Computed values

- zinc-blende BeTe: DFT-HSE06 calculated E_gap 2.70 eV [experimental value: band gap = 2.8 eV (zinc blende, 300 K, indirect, optical reflection)]
- tetragonal Rb2CaH4(001)/monoclinic Te2O5(001): r2SCAN+rVV10 interface separation energy 0.655 J/m², shortest interfacial contact distance 1.77 Å, interface dipole Δ -2.74 eV
- bilayer with MgI2 on top of PdS2: r2SCAN+rVV10 with HSE06 band edges conduction band step from PdS2 to MgI2 1.46 eV
- Pnma Cr3C2(100) on Cmcm CrB(010): r2SCAN+rVV10 interface separation energy 5.87 J/m², shortest interfacial contact distance 2.02 Å, contact potential difference 0.141 eV
- TiO2(110) [P4_2/mnm]/cubic BP(110) interface: r2SCAN+rVV10 with HSE06 band edges valence band step from BP to TiO2 -1.93 eV, conduction band step from BP to TiO2 -0.508 eV
- bilayer with CdCl2 on top of Bi2Te2S: r2SCAN+rVV10 with HSE06 band edges conduction band step from Bi2Te2S to CdCl2 1.36 eV
- Al4Fe3Mn2 (space group P-3m1, no. 164): DFT-r2SCAN E_f -0.23 eV per atom
- Fm-3m MgO(100) on Fm-3m PbF2(111): r2SCAN+rVV10 with HSE06 band edges valence band step from PbF2 to MgO 1.19 eV, conduction band step from PbF2 to MgO 2.46 eV
- HfSiO4–SbTa interface: r2SCAN with HSE06 band edges (remark: a learned potential made the glass; doubtful) p-type SBH 3.98 eV
- Nb(110) on HfO2(001) (tetragonal zirconia structure): r2SCAN+rVV10 interface distance d_int 1.44 Å
- single-layer antimonene in contact with NiSi2(111): r2SCAN+rVV10 (remark: the sheet didn't stay whole) unrelaxed separation energy per unit area 1.06 J/m², vertical distance between the monolayer and the surface 2.39 Å, work function Φ of the contact 4.75 eV, vacuum-level shift ΔE_vac upon sheet adsorption -0.284 eV
- orthorhombic ZrPtGe(100)/B2 YAg(110): r2SCAN+rVV10 interface separation energy 2.92 J/m², shortest interfacial contact distance 2.58 Å, contact potential difference 1.60 eV
- InAs(100) with an Y overlayer: r2SCAN with HSE06 band edges (remark: this method failed a lab check: a barrier's change between two contacts on one III–V crystal; this method failed a lab check: a barrier's change between two nitrides or other such compounds on Si or Ge) n-type SBH -0.895 eV, p-type SBH 1.14 eV
- ZrO2(001) (baddeleyite structure)/Ta(110) interface: r2SCAN+rVV10 (remark: this method failed a lab check: a work of adhesion's change between two substrates) work of interfacial separation per unit area 2.56 J/m², adhesion work (no more than twice the surface energy of the metal) 2.56 J/m², θ_c 96.0 degrees
- AlN–InAlN (In fraction 0.0625) heterointerface on a (0001) Al0.5Ga0.5N substrate: HSE06 with spin–orbit coupling (remark: this method failed a lab check: barrier for holes) valence band step from In0.0625Al0.9375N to AlN 0.0110 eV
- Si0.8Y0.2O1.9/GaN insulator-semiconductor interface: dielectric-dependent PBE0 (remark: a learned potential made the glass) calculated gate dielectric bandgap 8.54 eV
- Pnma LaYO3(110) on P-3m1 MgBr2(0001): r2SCAN+rVV10 with HSE06 band edges valence band step from MgBr2 to LaYO3 2.63 eV, conduction band step from MgBr2 to LaYO3 3.52 eV
- Al0.125Ga0.875P/GaAs0.1875P0.8125 on AlP(001): HSE06 with spin–orbit coupling conduction band step from Al0.125Ga0.875P to GaAs0.1875P0.8125 0.115 eV, valence band step from GaAs0.1875P0.8125 to Al0.125Ga0.875P -0.196 eV, calculated band gap of Al0.125Ga0.875P 2.18 eV, calculated band gap of GaAs0.1875P0.8125 2.10 eV
- bcc V(110)/tetragonal ZrO2(100), lattice match 2: r2SCAN+rVV10 (remark: this method failed a lab check: work of separation) interface separation energy 2.29 J/m²
- Bi(0001) on ZnO(10−10) (wurtzite structure): r2SCAN+rVV10 (remark: this method failed a lab check: a work of adhesion's change between two substrates) work of interfacial separation per unit area 0.570 J/m², adhesion work (no more than twice the surface energy of the metal) 0.573 J/m²
- fcc Au(111)/tetragonal ZnSiAs2(110), lattice match 2: r2SCAN+rVV10 shortest interfacial contact distance 2.37 Å, interface dipole Δ 0.522 eV
- cubic InSb(110)/tetragonal NiF2(110) interface: r2SCAN+rVV10 with HSE06 band edges valence band step from NiF2 to InSb 3.52 eV, conduction band step from NiF2 to InSb -2.38 eV
- skutterudite IrAs3(110)/cubic InP(110): r2SCAN+rVV10 interface separation energy 1.62 J/m², shortest interfacial contact distance 2.32 Å, interface dipole Δ -0.137 eV
- hexagonal Zr(0001)/cubic InSb(111)A: r2SCAN+rVV10 shortest interfacial contact distance 2.94 Å